First-principles data

Q: What does LAK with a full core hole on r2SCAN geometries give for an O atom (neighbours Ga at 1.81 Å (which has 4 O), Zn at 1.96 Å (4 O), Zn at 1.96 Å (4 O); 2.81 Å from the defect) at an O vacancy (charge 0; the missing O was bonded to 1 In, 1 Ga and 2 Zn; nearest metals In at 1.7 Å, Ga at 1.7 Å, Zn at 2.4 Å, Zn at 2.8 Å and In at 3.6 Å) in amorphous InGaZnO$_4$ (a-InGaZnO$_4$) (1 eV smearing, energy calibration from the experimental ZnO peak position) (remark: such values missed their lab check; a learned potential made the glass)?
A: The E$_{onset}$ (O K-edge, σ = 0.25 Mb) is 531.68 eV, the center of gravity of the O K-edge absorption from 528 to 548 eV is 538.74 eV, the photon energy of the 1st of 5 absorption maxima at the oxygen K edge is 532.9 eV, the O K-edge photoabsorption peak location (no. 2 of 5) is 535.2 eV, the O K-edge photoabsorption peak location (no. 3 of 5) is 538.7 eV and the position of the 4th of 5 absorption peaks at the O K edge is 540.5 eV.